First-principles data

SrAgF5 (space group C2/c, No. 15); r2SCAN shifted to the HSE06 gap; direct optical absorption coefficient α at λ = 589 nm: 19 per μm
MoBr2Cl2 (space group C2/m, No. 12); r2SCAN+U+rVV10 shifted to the HSE06 gap; direct optical absorption coefficient α at λ = 589 nm: 13 per μm
K2TeSe2 (space group Cmc21, No. 36); r2SCAN+rVV10 shifted to the HSE06 gap; direct optical absorption coefficient α at λ = 589 nm: 18 per μm
Cd3O2 (space group Cc); r2SCAN shifted to the HSE06 gap; direct optical absorption coefficient α at λ = 589 nm: 19 per μm
PaS3 (space group P21/m); r2SCAN+rVV10 shifted to the HSE06 gap; direct optical absorption coefficient α at λ = 589 nm: 12 per μm; η_max of an ideal 0.5 μm thick solar cell (direct transitions only): 23.4 %
AuRu(PO4)2 (space group P-1, No. 2); r2SCAN shifted to the HSE06 gap; direct optical absorption coefficient α at λ = 589 nm: 18 per μm
BaMo2O3(PO4)(P2O7) (space group Cc, No. 9); r2SCAN+U shifted to the HSE06 gap; direct optical absorption coefficient α at λ = 589 nm: 4.3 per μm
Pb2Cu2Br7 (space group C2/m, No. 12); r2SCAN+rVV10 shifted to the HSE06 gap; direct optical absorption coefficient α at λ = 589 nm: 20 per μm
ordered ZrBr0.5Cl2.5 (space group Amm2, No. 38); r2SCAN+rVV10 shifted to the HSE06 gap; direct optical absorption coefficient α at λ = 589 nm: 26 per μm
Na2FeTeO6 (space group R3, No. 146); r2SCAN+U shifted to the HSE06 gap; direct optical absorption coefficient α at λ = 589 nm: 5.8 per μm
RbRuHCl6 (space group P-1, No. 2); r2SCAN+rVV10 shifted to the HSE06 gap; direct optical absorption coefficient α at λ = 589 nm: 3.0 per μm
Cs2CuCl7 (space group I4/mmm, No. 139); r2SCAN+rVV10 shifted to the HSE06 gap; direct optical absorption coefficient α at λ = 589 nm: 38 per μm
Cd2Cr3O8 (space group P-1, No. 2); r2SCAN+U shifted to the HSE06 gap; direct optical absorption coefficient α at λ = 589 nm: 5.2 per μm
BaLa3Ti4O12 (space group P1); r2SCAN+U shifted to the HSE06 gap; direct optical absorption coefficient α at λ = 589 nm: 29 per μm
AuTiS2 (space group P63/mmc, No. 194); r2SCAN shifted to the HSE06 gap; direct optical absorption coefficient α at λ = 589 nm: 17 per μm
Cr2O5 (space group P212121, No. 19); r2SCAN+U shifted to the HSE06 gap; direct optical absorption coefficient α at λ = 589 nm: 22 per μm